Simulation summary

LaScRu4 in P-3m1, (0001) surface by PBE → work function 2.38 eV
RbAc2Ag5Sn in P-6m2, (0001) surface by r2SCAN → work function 1.45 eV
LaAl2Ge2 in P-3m1, (0001) surface by PBE → work function 4.23 eV
(10-11) ε-tungsten semicarbide surface by r2SCAN → work function 4.01 eV; vs observed: W2C (phase not stated): work function 4.58 eV (Richardson constant 190 A/cm2K2)